DFT results

The etch step (*O)Si(CH3)3 + HCl(g) → (*O)SiCl(CH3)2 + CH4(g) (HCl replacing CH3) on methyl-capped low-cristobalite SiO2(101) with 2.4 trimethylsiloxyl groups and 2.4 OH per nm² (surface unit cell of 1.63 nm²) was studied in r²SCAN+rVV10 (remark: this method missed its lab check on barriers), where its activation barrier (from the adsorbed state) equals 1.77 eV, its transition-state energy (relative to the separated reactants) equals 1.28 eV, its reverse barrier (from the adsorbed products) equals 2.72 eV and its overall barrier (largest rise from any state to a later one, desorption included) equals 1.77 eV. Within HSE06-D3(BJ)//r²SCAN+rVV10, the etch step (*Si)2(*SiF)Si• + C2F6(g) → (*Si)2(*SiF)SiF + CF3(CF2)(g) (the dangling bond taking F from C2F6) on Si(100)-(2×1), with one F on each dimer atom (1.18 nm² cell) (remark: this method missed its lab check on barriers; semilocal DFT tends to lower or remove radicals' barriers) is found to have an activation barrier (from the adsorbed state) of 1.30 eV, a transition-state energy (relative to the separated reactants) of 1.09 eV, a reverse barrier (from the adsorbed products) of 1.54 eV and an overall barrier (largest rise from any state to a later one, desorption included) of 1.30 eV.